ferroelectric Pca2_1 Hf0.5Zr0.5O2(001) film sandwiched between Nb-terminated NbN(111) electrodes under short-circuit conditions, 8 cation planes thick, ordered alloy, rock-salt NbN strained to fit the film, abrupt single-domain model, polarization counted from cubic fluorite, at the interface that the polarization points toward / r²SCAN+rVV10 (remark: not checked against measurements; an electrode reconstructed; the film reconstructed here) / number of contacts from film O to electrode Nb, normalized by interface area: 18.9 per nm² / minimum distance between O in the film and Nb in the electrode: 2.13 Å / average length of interfacial contacts between O atoms of the film and Nb atoms of the electrode: 2.22 Å / number of contacts from film Zr to electrode N, normalized by interface area: 1.3 per nm² / minimum distance between Zr in the film and N in the electrode: 2.15 Å / average length of interfacial contacts between Zr atoms of the film and N atoms of the electrode: 2.15 Å
a shorted capacitor of polar (Pca21) ZrO2 (001) between Nb(110) electrodes, 8 cation planes thick, bcc Nb strained to fit the film, abrupt single-domain model, polarization counted from cubic fluorite, at the interface that the polarization points toward / r²SCAN+rVV10 (remark: not checked against measurements; the film reconstructed here) / number of contacts from film O to electrode Nb, normalized by interface area: 18.8 per nm² / minimum distance between O in the film and Nb in the electrode: 2.11 Å / average length of interfacial contacts between O atoms of the film and Nb atoms of the electrode: 2.24 Å / number of contacts from film Zr to electrode Nb, normalized by interface area: 30.0 per nm² / minimum distance between Zr in the film and Nb in the electrode: 2.90 Å / average length of interfacial contacts between Zr atoms of the film and Nb atoms of the electrode: 3.29 Å